{"formula": "RbZn4P3", "sg": "P4/mmm, #123", "xc": "r²SCAN shifted to the HSE06 gap", "no(589 nm)": 3.33, "index of refraction for c-polarized light (589 nm)": 3.20}
{"formula": "CsPb(BF4)Br2", "sg": "P-4m2, #115", "xc": "r²SCAN shifted to the HSE06 gap+SOC", "no(589 nm)": 2.07, "index of refraction for c-polarized light (589 nm)": 1.68}
{"formula": "SnGe(PO4)2", "sg": "C2/m, #12", "xc": "r²SCAN shifted to the HSE06 gap", "refractive index at 589 nm for light polarized at 16° to a": 1.84, "refractive index along the b axis at 589 nm": 1.85, "refractive index n for 589 nm light polarised at 13° to the c axis": 1.89}
{"formula": "Ba2LaF7", "sg": "P21/c", "xc": "r²SCAN shifted to the HSE06 gap", "refractive index at 589 nm for light polarized at 4° to a": 1.55, "refractive index along the b axis at 589 nm": 1.57, "refractive index at 589 nm nearly normal to the ab plane": 1.57}